Calculated properties

With GFN1-xTB (tight binding), we obtain for Ga3PAs2 in Imm2 (fixed In3PAs2 cell) a softest optical mode frequency at q = 0 (negative if unstable) of 70.31 cm^-1.
Calculations on Al2NP in P3m1 (ε_biax = +2.4% in the (0001) plane, all other strains zero) with PET-OMat-S (machine-learned potential) yield a softest optical mode frequency at q = 0 (negative if unstable) of 141.6 cm^-1.
Calculations on InAuSb2 in P-4m2 with PBEsol yield a softest optical mode frequency at q = 0 (negative if unstable) of 34.24 cm^-1.
Calculations on PbMgFeH6 in F-43m with SevenNet-0 (machine-learned potential) yield a softest optical mode frequency at q = 0 (negative if unstable) of -564.9 cm^-1.
Calculations on ordered Ta1.5Nb0.5Se5 in Cm with MACE-MPA-0 (machine-learned potential) yield a softest optical mode frequency at q = 0 (negative if unstable) of -46.62 cm^-1.
With PET-MAD-S 1.6 (machine-learned potential), we obtain for 2H-ZnS a softest optical mode frequency at q = 0 (negative if unstable) of 69.06 cm^-1.
Calculations on ordered In0.5Ga0.5P in Pmn21 (-0.75% (001) biaxial strain) with PBE yield a softest optical mode frequency at q = 0 (negative if unstable) of 62.13 cm^-1.
With PBE, we obtain for a two-dimensional crystal of MoS2 (-1.2% in-plane biaxial strain) a softest optical mode frequency at q = 0 (negative if unstable) of 279.7 cm^-1.